Task: estimate the r2SCAN result for an O atom (bonded to 1 In, 1 Ga and 2 Zn; 3.11 Å from the defect) at interstitial H (charge -1; as a hydroxyl; nearest metals Ga at 2.2 Å, Zn at 2.4 Å, Ga at 2.4 Å, In at 2.9 Å and Ga at 3.0 Å) in amorphous InGaZnO4 (remark: not checked against measurements; a learned potential made the glass; metals trap two of the electrons, and in HSE06 such forms are almost never as stable as charge +1; includes a lasting rearrangement of the glass; without the cell's charged background, about 0.2 eV higher per unit of positive charge; with the core hole its sign may differ).
Answer: initial-state chemical shift of the O 1s binding energy from its mean in the defect-free film 0.16 eV and ΔEB(O 1s, initial state) with respect to the same site in the defect-free cell -0.18 eV